Simulation summary

| compound | method | remark | electron barrier [eV] | hole barrier [eV] |
|---|---|---|---|---|
| P63/mmc Ta2GaC(0001)/P63/mmc MoTe2(0001) | r²SCAN+rVV10 with HSE06 band edges | this method failed a lab check: a barrier's change between two metals on one substrate | 0.45 | 0.76 |
| O-terminated diamond(111) contacted by Sb | r²SCAN with HSE06 band edges | this method failed its lab check | 4.29 | 1.01 |